Computed values

AgZnGaTe3 in Cm by r²SCAN → average electron effective mass 0.08 mₑ
SrCa5Se6 in C2/m by r2SCAN+D3(BJ) (remark: doubtful) → average electron effective mass 0.39 mₑ
HBiSe2O6 in Cmc21 by rVV10 → average electron effective mass 0.86 mₑ
ordered Sn0.25Ge0.75SSe in P222 by mBJ → average electron effective mass 0.65 mₑ